First-principles data

Calculations on PtP in R-3m with DFT (LDA) yield a density of states within about 0.2 eV of the Fermi energy of 0.506 states/eV per atom and a mean carrier speed at the Fermi energy of 6.498 10⁵ m/s.
Calculations on YSc2AlN4 in C2/m (+2% biaxial strain in the (010) plane) with DFT-r2SCAN yield a volume per atom of 12 Å³/atom.
Calculations on LiTlTiF6 in P312 with DFT-HSE06 yield a calculated smallest valence-to-conduction band gap at the same k-point of 5.184 eV.
With DFT-PBEsol, we obtain for In4GaAs4Sb in R3m a volume per atom of 28 Å³/atom.
Calculations on C16H14IN3S2 in P1 (at 6 GPa) with HSE06+D3(BJ) (remark: doubtful) yield a hole conductivity effective mass (directional harmonic mean) of 5.782 m₀.
Calculations on Mg2Cd2Zn3S7 in Cm with evGW@r²SCAN yield a calculated energy band gap of 3.8 eV.
Calculations on Cs3Cu2Cl3IBr in I-4m2 with DFT-PBEsol yield a volume per atom of 33 Å³/atom.
With PET-OMat-S (machine-learned potential), we obtain for Hf4V2Ge5 in Ibam a volume per atom of 17 Å³/atom.